- clean W(110) surface, reaction [C4H9S]* + HfCl4 → Cl* + [C4H9S]HfCl3 at a full inhibitor layer of butanethiol (bound by BuSH → C4H9S* + ½ H2; 6.1 per nm²), 1.48 nm² periodic slab model: optB88-vdW//r²SCAN+rVV10 (remark: not checked against measurements; the top may be a constrained point on the way into the layer) apparent barrier (transition state vs. separated reactants) 3.80 eV